First-principles data

| formula | space group | system | theory | remark | result |
|---|---|---|---|---|---|
| MnAlAsO6 | P312 | temperature: 300 | r2SCAN+U | without scattering by spins | lattice thermal conductivity along the most conductive direction at room temperature (BTE, r2SCAN+U) 23.78 W/m-K; κl,avg (300 K, isotopically pure, BTE, r²SCAN+U) 21.45 W/m-K; r2SCAN+U phonon thermal conductivity in the a direction at room temperature from Boltzmann transport theory 23.78 W/m-K; lattice contribution to the thermal conductivity along b at room temperature (Peierls–Boltzmann equation, r2SCAN with a Hubbard U correction) 23.78 W/m-K; lattice thermal conductivity along the c axis at room temperature (BTE, r2SCAN+U) 16.74 W/m-K |
| CrVO2(OH)2 | Pm | (001) face | r2SCAN+rVV10 | - | E_surf 0.64 J m-2 |
| rubidium rhenium oxide (Rb4Re2O9) | P1 | gap: G0W0, wavelength: 470, thickness: 500 | r2SCAN with independent particles and G0W0's gap | - | spread of the absorption onset energy E_onset between polarisations 0.47 eV; linear absorption coefficient at a wavelength of 470 nm 0.00 per μm; photovoltaic efficiency limit for an absorber thickness of 500 nm 0.0 %; independent-particle electronic dielectric constant 2.95; constringence 38.6 |
| lithium mercury telluride (Li2HgTe2) | Fdd2 | - | DD-r2SCANH with spin-orbit coupling | - | Eg^dir − Eg (DD-r2SCANH) 0.00 eV |